Calculations on the (001) surface of Sc4SiS2 (Cmcm) (ending in half a plane of ScSi over Sc) with r2SCAN yield a specific surface energy of 1.3 J/m^2.

Calculations on the (10-10) surface of Zr5AlPb3 (P63/mcm) (ending in Pb over Zr) with r2SCAN yield a specific surface energy of 1.3 J/m^2.

With r2SCAN, we obtain for the SrCaLaBiO6(010) surface (Pc) (top layer O, then O and SrO) a specific surface energy of 1.1 J/m^2.

Calculations on the (100) surface of LiBa2OsO6 (Fm-3m) (ending in half a plane of Ba over O) with r2SCAN yield a specific surface energy of 1.0 J/m^2.

With r2SCAN+U, we obtain for the (101) surface of ZnNi9O10 (P-1) (ending in 2 O (out of Ni2O2) over 2 Ni (out of Ni2O2), Ni2O2 and ZnNiO2) a specific surface energy of 2.3 J/m^2.

With r2SCAN, we obtain for the K3Ag2F7(010) surface (Ccce) (top layer F, then K) a specific surface energy of 0.3 J/m^2.

With r2SCAN, we obtain for the C15 yttrium dialuminide(100) surface (top layer a half layer of Al, then Y) a specific surface energy of 1.5 J/m^2.

With r2SCAN, we obtain for the aluminum niobate(011) surface (P2/c) (top layer O, then Al) a specific surface energy of 1.2 J/m^2.

With r2SCAN, we obtain for the Heusler Rh2CuSn(111) surface (Fm-3m) (top layer a half layer of Cu, then Rh) a specific surface energy of 2.0 J/m^2.

With r2SCAN+rVV10, we obtain for the ordered SrSe0.5S0.5(100) surface (P4/mmm) (top layer a half layer of SrS, then SrSe) a specific surface energy of 0.8 J/m^2.

Calculations on the (101) surface of Sr2CoGe2O7 (P-421m) (ending in O (out of GeO) over Sr, O, O, Ge (out of GeO) and O) with r2SCAN+U yield a specific surface energy of 0.9 J/m^2.

With r2SCAN+U, we obtain for the (101) surface of Sr2MnMoO6 (I4/m) (ending in half a plane of Mn over O) a specific surface energy of 1.1 J/m^2.

With r2SCAN+rVV10, we obtain for the Ba2HfTe2S2(100) surface (I4/mmm) (top layer Ba2HfTe2S2, then Ba2HfTe2S2) a specific surface energy of 0.7 J/m^2.

With r2SCAN, we obtain for the (111) surface of Ba2Pd5In4 (Fmmm) (ending in half a plane of Pd over Ba) a specific surface energy of 0.8 J/m^2.

Calculations on the (0001) surface of Mn2InCr3Se8 (R-3m) (ending in half a plane of In over Mn) with r2SCAN yield a specific surface energy of 0.5 J/m^2.

Calculations on the LiYbCu2P2(10-10) surface (P-3m1) (top layer a half layer of LiYb, then CuP) with r2SCAN yield a specific surface energy of 1.3 J/m^2.

With r2SCAN, we obtain for the KCa(NH2)3(010) surface (P2_1/c) (top layer H, then KNH3) a specific surface energy of 0.1 J/m^2.

Calculations on the Ba3IrO5(100) surface (Immm) (top layer Ba3IrO5, then Ba3IrO5) with r2SCAN yield a specific surface energy of 0.9 J/m^2.

Calculations on the Cs2Ge2Se5(010) surface (C2/c) (top layer Se, then 2 Se) with r2SCAN+rVV10 yield a specific surface energy of 0.2 J/m^2.

With r2SCAN+U, we obtain for the GaMoF6(01-12) surface (R-3) (top layer F, then 2 F) a specific surface energy of 0.8 J/m^2.

With r2SCAN, we obtain for the (110) surface of Nb3Ir (Pm-3n) (ending in half a plane of Nb over Nb and Ir) a specific surface energy of 2.9 J/m^2.

Calculations on the ilmenite-type manganese metastannate(10-14) surface (R-3) (top layer O, then 2 O) with r2SCAN+U yield a specific surface energy of 1.1 J/m^2.

Calculations on the Fe(BF4)F(110) surface (C2/c) (top layer F, then BF) with r2SCAN+U yield a specific surface energy of 0.2 J/m^2.

With r2SCAN, we obtain for the SrCaSn(101) surface (Pnma) (top layer SrSn, then Sr) a specific surface energy of 0.7 J/m^2.

With r2SCAN, we obtain for the (100) surface of RbUO3Cl (P21/m) (ending in Rb over O) a specific surface energy of 0.2 J/m^2.

Calculations on the MgAu2F8(010) surface (P2_1/c) (top layer F, then AuF2 (out of AuF3), F (out of AuF3) and Mg) with r2SCAN yield a specific surface energy of 0.3 J/m^2.

Calculations on the (010) surface of BiScO4 (P2/c) (ending in 2 O over Bi) with r2SCAN yield a specific surface energy of 1.2 J/m^2.

Calculations on the LiPN2(110) surface (I-42d) (top layer N, then LiP) with r2SCAN yield a specific surface energy of 2.1 J/m^2.

With r2SCAN, we obtain for the ordered CoGa0.5Al0.5(001) surface (P4/mmm) (top layer a half layer of Co, then GaAl) a specific surface energy of 2.6 J/m^2.

With r2SCAN, we obtain for the Ti3Mn2In(101) surface (P4/mmm) (top layer a half layer of TiIn, then Ti) a specific surface energy of 2.1 J/m^2.

With r2SCAN, we obtain for the (001) surface of LaAg(SeO4)2 (P-1) (ending in O over O and O) a specific surface energy of 0.4 J/m^2.

With r2SCAN+rVV10, we obtain for the rhombohedral bismuth selenide(0001) surface (R-3m) (top layer Se, then Bi) a specific surface energy of 0.1 J/m^2.